Calculated properties

* heavily doped Si (Fd-3m) with B substituting for 1.85% of the host atoms (9.2×10²⁰ cm⁻³), neutral dopants on a regular lattice, r2SCAN cell of the dopant-free crystal, SOC off: TASK on r²SCAN geometries (remark: not checked against measurements) Fermi energy measured down from the top of the valence band in the dopant-free host with as many holes and a uniform neutralizing background 0.323 eV
* InAs (F-43m) with Mg on 3.12% of the In sites (5.6×10²⁰ cm⁻³), periodic array of neutral dopants, at the undoped r2SCAN+rVV10 lattice, no spin-orbit coupling: TASK on r²SCAN geometries (remark: not checked against measurements) Fermi level position below the VBM in a rigid-band model of the undoped host with the same number of holes 0.188 eV, rigid-band density of states at the Fermi level of the undoped host at the same hole concentration 4.5e+21 per eV per cm³
* heavily zinc-doped GaN (P63mc, 2.78% of the gallium replaced, 1.2×10²¹ dopant atoms/cm³), neutral dopants on a regular lattice, r2SCAN cell of the dopant-free crystal, SOC off: TASK on r²SCAN geometries (remark: not checked against measurements) Fermi energy measured down from the top of the valence band in the dopant-free host with as many holes and a uniform neutralizing background 0.163 eV
* vanadium-doped 2H-WS2 (P63/mmc) at a doping level of 3.7×10²⁰ atoms/cm³ (2% W-site substitution), layered bulk crystal, periodic neutral dopants, pristine r2SCAN+rVV10 cell, no SOC: r²SCAN on r²SCAN+rVV10 geometries (remark: not checked against measurements) Fermi energy measured down from the top of the valence band in the dopant-free host with as many holes and a uniform neutralizing background 0.268 eV